Simulation summary

Within r²SCAN, Na2NiN (P-3m1, trigonal) is found to have a calculated band gap Eg of 0.00 eV. Within r²SCAN, Ir4Cu4Be8H (Pmm2, orthorhombic) (spin polarization neglected) is found to have a D_calc of 10.88 g/cc, a cohesion energy of 4.87 eV atom⁻¹ and a DOS at EF of 0.234 per eV per atom. Na8Al6HSi6O26Br (P1, triclinic) was studied in r²SCAN, where its bulk modulus B equals 58 GPa. Within r²SCAN+rVV10, Mg14GeTe16 (I-42m, tetragonal) is found to have a D_calc of 3.91 g/cc, an E_compound − E_competing phases of 61 meV atom⁻¹ and a cohesion energy of 3.11 eV atom⁻¹. Within HSE, LN-type zinc metastannate is found to have a ΔE for the lowest-energy site swap of two unlike atoms of 0.45 eV. Within r²SCAN, Ni3RhPt2 (Cmmm, orthorhombic) is found to have an E_f of -0.08 eV atom⁻¹. Cs2LiAlAsP (Cmce, orthorhombic) was studied in r²SCAN+rVV10, where its volume per atom equals 27.3 A^3/atom. Sr3Cu3Mn2O4S3 (Pmm2, orthorhombic) was studied in r²SCAN, where its magnetization M equals 0.00 μB/atom. CdSnO2(OH)2 (C2/m, monoclinic) was studied in r²SCAN+rVV10, where its D_calc equals 5.57 g/cc, its E_compound − E_competing phases equals 28 meV atom⁻¹ and its cohesion energy equals 4.06 eV atom⁻¹. Nd4Si2O7Te2Se (I4_1/amd, tetragonal) was studied in r²SCAN, where its D_calc equals 6.34 g/cc. Hf2Rh2SnTe (P-4m2, tetragonal) was studied in r²SCAN, where its magnetization M equals 0.00 μB/atom. Within r²SCAN, Mo2GaB2 (Pmmn, orthorhombic) is found to have a magnetization M of 0.00 μB/atom. Within r²SCAN+rVV10, Ga2SbAs(100) surface (Pna2_1, orthorhombic) (remark: on (100), with the saddle 0.02 eV below the gas) is found to have a H2O dissociation barrier starting from the gas-phase molecule at the DFT level used of 0.00 eV. Within GGA-PBEsol, Mg11Hf11TiAgB48 (P6/mmm, hexagonal) is found to have a volume per atom of 9.7 A^3/atom. La4Pd2I3 (P-3m1, trigonal) was studied in r²SCAN+rVV10, where its magnetization M equals 0.00 μB/atom. Within r²SCAN, Sc2Mg7 (R3m, rhombohedral) is found to have a D_calc of 2.06 g/cc, an E_compound − E_competing phases of 19 meV atom⁻¹ and a DOS at EF of 0.67 per eV per atom.